Computed values

Calculations on orthorhombic AlCuO4Si (I2_12_12_1) (pressure: 3 GPa) with PET-OMat-S (machine-learned potential) yield an average volume per atom of 11 Å³/atom.